Simulation summary

According to PET-MAD-S 1.6 (machine-learned potential), ordered CuIn0.5Al0.5Se0.5S1.5 (space group P1, no. 1) has a compression modulus of 71 GPa.